Computed values

PET-OMAD-S (machine-learned potential) predicts that YScRhPt(110) surface (P4mm) (film thickness 4.7 Å) has a γ_surf of 1.16 J/m^2.

r2SCAN predicts that germanium dioxide(100) surface (Pnma) (film thickness 9.7 Å) has a γ_surf of 1.31 J/m^2.